Computed values

Crystal & Symmetry & System & Functional & Remark & Result \\
\hline
rhombohedral Pb₂PrSbO₆ & R-3 & (01-12) slab & HSE06, as a correction to r²SCAN & 4f levels left out & electron affinity by HSE06 1.83 eV; ionisation energy by HSE06 at the most stable face 5.81 eV \\
monoclinic Sr₇Cu₁₆TiO₂₄ & C2 & - & r²SCAN+U & the magnetic order is undecided & largest atomic moment 0.60 μB; magnetisation 0.04 T; lead of parallel spins over the best other order -94 meV per magnetic atom \\